Simulation summary

HSE06+D3 run on AgCuI2 in P-3m1 finished: net magnetization = 0.00 Bohr magnetons per atom
DFT-r2SCAN run on Ba2Zn in I4/mmm finished: cell volume per atom = 43.8 Å^3/atom
VASP (PBEsol with hybrid band edges) run on AlSb, doped with 10^18.2 cm⁻³ Zn, grown at 500 °C with anion share 0.6 and 10^−1 bar of hydrogen, annealed at 400 °C finished: log₁₀ of the free-hole density n_h in cm⁻³ = 18.08, log10 of the compensating charge concentration in cm⁻³ = 14.38, chemical-potential supersaturation = -0.275 eV
DFT-r2SCAN run on LuGaGeO5 in Pbam finished: net magnetization = 0.00 Bohr magnetons per atom
r2SCAN+rVV10 run on ThPtAlGe2 in I4mm finished: formation energy per atom = -0.74 eV/atom
DFT-r2SCAN run on Cs2Ag2SnS4 in P42/mcm finished: formation energy per atom = -0.77 eV/atom
DFT-r2SCAN run on Ra2BaTiO5 in Ima2 finished: net magnetization = 0.00 Bohr magnetons per atom
HSE (33% exact exchange) defect energies in mass action run on GaAs doped to 10^19.9 cm⁻³ with beryllium, grown at 1000 °C in 10^−3.5 bar of hydrogen with the anion chemical potential a fraction 0.5 of the way from the anion-poor to the anion-rich limit, and subsequently annealed at 350 °C (remark: in holes, at the solubility limit) finished: log10 doping limit (cm⁻³) = 20.24
DFT-r2SCAN run on Ba2IrTaO6 in Fm-3m, (210) face finished: γ_surf = 1.49 J m⁻²
DFT-r2SCAN run on Y3MgNi2Cu in Pmmn (remark: the magnetic order is undecided) finished: maximum local magnetic moment = 0.20 μ_B, volume magnetization μ_0M = 0.03 T, magnitude of the spin polarisation of the Fermi-level density of states = 10 %, E(lowest non-FM order) − E(FM) = 0.0 meV per magnetic atom
r2SCAN+rVV10 run on Y4CuSe3 in I4/mmm, (001) face finished: γ_surf = 0.86 J m⁻²
r2SCAN+D4 run on TiSiTe in P4/nmm finished: net magnetization = 0.00 Bohr magnetons per atom
r2SCAN+rVV10 run on RbI5 in Cc finished: formation energy per atom = -0.57 eV/atom
VASP (PBEsol with hybrid band edges) run on Al-doped 4H-SiC (N_Al = 10^20.4 cm⁻³, T_growth = 1750 °C, anion share = 0.8) finished: log₁₀ of the free-hole density n_h in cm⁻³ = 17.55, log10 concentration at the solubility limit (at./cm³) = 19.69, chemical-potential supersaturation = 0.450 eV
DFT-r2SCAN run on Si: silicon with 2 P added and 3 Si removed, in charge state +1, structure fa2a34 finished: total energy change from the initial state = -0.89 eV
RPBE run on VNi5 in C2/m, (13-1) face finished: carbon adsorption energy calculated with the RPBE functional = 2.22 eV, oxygen adsorption energy calculated with the RPBE functional = -0.86 eV, RPBE adsorption energy of C relative to that of O = 3.08 eV
Our DFT code (r2SCAN) run on Cu-doped CdTe (10^18.7 cm⁻³) grown at 700 °C with an anion share of 1 finished: log₁₀ of the free-hole density n_h in cm⁻³ = 18.31, acceptor energy level = 0.109 eV, log10 of the compensating charge concentration in cm⁻³ = 14.5, chemical-potential supersaturation = -0.584 eV
DFT-r2SCAN run on HoNiBi2 in P4/nmm finished: formation energy per atom = -0.48 eV/atom
VASP (PBEsol with hybrid band edges) run on 4H-SiC with aluminum and germanium doping concentrations of 10^20.5 and 10^19.8 cm^-3, respectively, grown at 2075 °C and anion share 0.9 finished: log₁₀ of the free-hole density n_h in cm⁻³ = 18.11, log10 concentration at the solubility limit (at./cm³) = 20.19, chemical-potential supersaturation = 0.234 eV
r2SCAN+rVV10, averaged at 300 K run on PbCu2GeS4 in P3121 finished: direction-averaged hole mass = 1.10 mₑ
r2SCAN+rVV10, against HSE06's band edges run on KLiTe in P4/nmm, Sb-on-Te substitution finished: E_C − E_D = 3.02 eV, dopant's acceptor transition level relative to the VBM = 1.30 eV, ionisation energy of the defect's deepest level with respect to the closer band edge = 1.30 eV
r2SCAN+rVV10 run on scandium oxyiodide in R-3m finished: net magnetization = 0.00 Bohr magnetons per atom
PET-MAD corrected by r2SCAN, by classical dynamics run on K2HfF6 in C2/c (remark: an upper limit) finished: log₁₀ F tracer diffusivity (or upper bound) in the defect-free crystal at 800 K from MD with a DFT-corrected potential = -7.86 cm²/s, base-10 logarithm of the partial ionic conductivity of fluorine at 800 K with no defects introduced (value or upper bound) = -2.86 log₁₀ of S/cm
a fit to the RPA's screening (on r2SCAN's bands) run on orthorhombic perovskite scandium orthoaluminate finished: screening parameter μ = 1.49 Å⁻¹
VASP (PBE+U) run on Li paired with O in Al6Ga30N36 finished: defect level position above E_v = 1.057 eV, DLTS peak temperature T_m = 447 K, emission energy = 1.96 eV, rate coefficient for radiative electron capture = 0.156 10⁻¹³ cm³/s
DFT-r2SCAN run on Cs4Li3F7 in C2 finished: single-particle level of the hole polaron measured from the VBM = 4.27 eV, E_ST(h⁺) = 1.73 eV
DFT-r2SCAN run on Zr3AlC2 MAX phase in P63/mmc finished: mass per unit volume = 5.61 g/cm3, decomposition energy (negative if stable) = 18 meV/atom, atomization energy per atom = 6.84 eV/atom, DOS at the Fermi level = 0.26 per eV per atom; vs lab value: density = 5.77 g/cm³ (theoretical density from lattice parameters)
DFT-r2SCAN run on ScNiP in Pnma finished: formation energy per atom = -1.28 eV/atom
DFT-r2SCAN run on MgCu4As2 in R-3m finished: formation energy per atom = -0.13 eV/atom
r2SCAN+rVV10 run on ThZrSn in I4/mmm finished: mass per unit volume = 8.95 g/cm3, decomposition energy (negative if stable) = 19 meV/atom, atomization energy per atom = 5.77 eV/atom, DOS at the Fermi level = 1.07 per eV per atom
r2SCAN+rVV10 run on Sn2P2Se6 in P21/c finished: shallow-acceptor binding energy (hydrogenic effective-mass model) = 9.01 meV, effective acceptor Bohr radius a_A = 19.5 Å, donor level depth E_C − E_D (hydrogenic model) = 7.16 meV, effective Bohr radius of a hydrogenic donor = 24.2 Å, static relative permittivity ε_r screening a point charge = 39.6
VASP (LDA) run on indium ejected from its site in the silicon lattice at a strain of +1.5% finished: displacement threshold energy = 11.4 eV, minimum electron energy for atomic displacement = 421 keV, Frenkel pair formation energy = 5.98 eV, pair relaxation volume = -11.2 Å3